{"compound": "Ba2ZrTiO6 (barium zirconium titanium oxide)", "space_group": "Pmm2, orthorhombic", "system": "shear strain of +2.25% between the [001] and [100] directions", "method": "GGA-PBE", "remark": "doubtful: the cells may differ in a second way, such as a distortion that only some of them made, so their differences needn't come from the stated change", "conduction-band effective mass [m_e]": 0.73}
{"compound": "ScYAl2O6", "space_group": "P-3m1", "system": "-1% biaxial strain in the (0001) plane", "method": "PET-OMat-S (machine-learned potential)", "cell volume per atom [Å³ per atom]": 11.2}
{"compound": "ordered Cd0.5Zn0.5O", "space_group": "R3m, rhombohedral", "system": "P = 6 GPa", "method": "PET-OMat-S (machine-learned potential)", "lowest optical phonon frequency at Γ (imaginary shown as negative) [cm⁻¹]": 54.63}
{"compound": "Ga3YN4", "space_group": "P-43m", "method": "GGA-PBEsol", "Poisson's ratio (Voigt–Reuss–Hill average)": 0.342, "longitudinal acoustic velocity (polycrystalline average) [km s⁻¹]": 6.380, "isotropic aggregate VS [km s⁻¹]": 3.126, "Debye temperature from elastic constants [K]": 446.2}
{"compound": "WMo", "space_group": "Cmmm", "system": "+1% biaxial strain in the (100) plane", "method": "GGA-PBEsol", "density of states at the Fermi energy [states/eV per atom]": 0.522, "mean carrier speed at the Fermi energy [10⁵ m/s]": 7.989, "E_strain [meV atom⁻¹]": 5.265, "mean in-plane stress σ∥ (positive = tensile) [GPa]": 5.668}
{"compound": "Hf2ZrS2Se4", "space_group": "Cm, monoclinic", "method": "PET-MAD-S 1.6+D3(BJ) (machine-learned potential)", "lowest optical phonon frequency at Γ (imaginary shown as negative) [cm⁻¹]": 52.84}
{"compound": "Ru3WO8 (ruthenium tungsten oxide)", "space_group": "R-3, rhombohedral", "method": "LDA", "calculated VBM–CBM gap [eV]": 0.00}
{"compound": "GeSc2SeTe3", "space_group": "Imm2, orthorhombic", "method": "GGA-PBEsol", "lowest optical phonon frequency at Γ (imaginary shown as negative) [cm⁻¹]": 23.32}
{"compound": "VWSi4 (vanadium tungsten silicide)", "space_group": "C2/m, monoclinic", "method": "r²SCAN", "a-axis length [Å]": 8.395, "lattice constant b [Å]": 3.176, "c-axis lattice parameter [Å]": 6.319, "density [g cm⁻³]": 7.383, "mean nearest-neighbour (NN) spacing [Å]": 2.560, "conventional-cell β [degrees]": 112.1}
{"compound": "ZrScInC", "space_group": "P-6m2", "system": "-2% biaxial strain in the (10-10) plane", "method": "r²SCAN", "density of electronic states g(E) within roughly 0.2 eV on either side of the Fermi level [states/eV per atom]": 0.535, "E_strain [meV atom⁻¹]": 11.72, "mean in-plane stress σ∥ (positive = tensile) [GPa]": -5.145}
{"compound": "aluminum orthotantalate (AlTaO4)", "space_group": "P-4m2, tetragonal", "method": "WC", "calculated smallest direct gap [eV]": 3.018}
{"compound": "Ge3S5Se", "space_group": "P3m1, trigonal", "system": "constrained to the Sn3S5Se lattice", "method": "PBE+D3(BJ)", "c33 [GPa]": 4.30, "c44 [GPa]": 9.46, "Poisson's ratio (Voigt–Reuss–Hill average)": 0.145}
{"compound": "Cs2LiVO4 (cesium lithium vanadium oxide)", "space_group": "Cmc21, orthorhombic", "system": "-1% biaxial strain parallel to (001)", "method": "SevenNet-l3i5 (machine-learned potential)", "E_strain [meV atom⁻¹]": 0.704, "mean in-plane stress σ∥ (positive = tensile) [GPa]": -0.583}
{"compound": "YCr4Mn3O12", "space_group": "Im-3", "method": "PBE+U", "cell volume per atom [Å³ per atom]": 10.5}
{"compound": "intermetallic MnFe4Co3", "space_group": "Pm, monoclinic", "system": "-1.5% [001] uniaxial strain", "method": "PET-OMat-S (machine-learned potential)", "cell volume per atom [Å³ per atom]": 11.4}
{"compound": "MgZn2O3", "space_group": "I-4m2", "system": "+2.4% biaxial strain in the (001) plane, other dimensions held", "method": "GGA-PBEsol", "E_strain [meV atom⁻¹]": 11.66, "mean in-plane stress σ∥ (positive = tensile) [GPa]": 6.287}
{"compound": "TaSbS5", "space_group": "I4mm", "method": "MACE-MPA-0 (machine-learned potential)", "cell volume per atom [Å³ per atom]": 35.5}
{"compound": "YHfC2 (yttrium hafnium carbide)", "space_group": "R-3m, rhombohedral", "method": "GGA-PBEsol", "density [g cm⁻³]": 8.739, "mean nearest-neighbour (NN) spacing [Å]": 2.362, "a-axis length [Å]": 3.373, "c-axis lattice parameter [Å]": 16.86, "average distance from the Hf site to its 6 nearest neighbors [Å]": 2.320}
{"compound": "Zr2WMo3N6 (zirconium tungsten molybdenum nitride)", "space_group": "P3m1, trigonal", "system": "-2% biaxial strain parallel to (11-20)", "method": "PET-OMat-S (machine-learned potential)", "cell volume per atom [Å³ per atom]": 10.6}
{"compound": "AuAsO2", "space_group": "P4mm, tetragonal", "method": "GGA-PBE", "remark": "without LO-TO splitting", "highest optical phonon frequency at Γ [cm⁻¹]": 413}
{"compound": "Ta3CN2", "space_group": "C2/m", "system": "+1% uniaxial strain along [100]", "method": "rSCAN", "density of electronic states g(E) within roughly 0.4 eV on either side of the Fermi level [states/eV per atom]": 0.342}
{"compound": "NbCrN2 (niobium chromium nitride)", "space_group": "P3m1, trigonal", "method": "GGA-PBE", "remark": "without LO-TO splitting", "highest optical phonon frequency at Γ [cm⁻¹]": 595}
{"compound": "YFe4P2 (yttrium iron phosphide)", "space_group": "P42/mnm, tetragonal", "method": "GGA-PBE", "net magnetic moment μ [μB/atom]": 0.50}
{"compound": "zinc-blende Si0.5Ge0.5", "system": "-1% [111] uniaxial strain", "method": "GW (G0W0@PBE)", "calculated VBM–CBM gap [eV]": 0.94, "measured": "Si0.5Ge0.5 (alloy, amorphous): optical gap 1.45 eV (film, hydrogenated a-Si,Ge:H, about 50 at.% Ge, glow discharge, Tauc plot)"}